First-principles data

layered hexagonal MoMgN2, vacancy: N by r2SCAN, with the LDA for the positron → positron lifetime in the perfect crystal 114 ps, share of the positron within 2 Å of the missing N 26 %
CaAg2Ge2 (I4/mmm) by r2SCAN, with the LDA for the positron → positron lifetime in the perfect crystal 193 ps
trigonal AlSiCN (#156) by r2SCAN, with the LDA for the positron → positron lifetime in the perfect crystal 148 ps
Mn2Sb2O7 (Fd-3m) by r2SCAN, with the LDA for the positron → positron lifetime in the perfect crystal 152 ps
pyrochlore V2Y2O7 by r2SCAN, with the LDA for the positron → positron lifetime in the perfect crystal 140.1 ps